Calculated properties

According to LDA, (Sr, Mo):HfO2, antipolar orthorhombic Pbca, Sr/(all cations) = 3.12%, Mo/(all cations) = 3.12% (fully relaxed, single Hf30SrMoO64 SQS) (remark: not checked against measurements) has a shortest edge length of the pseudo-cubic unit cell of 4.961 angstrom, a b_pc (a_pc ≤ b_pc ≤ c_pc) of 5.014 angstrom and a long-axis lattice parameter of the pseudocubic cell of 5.183 angstrom.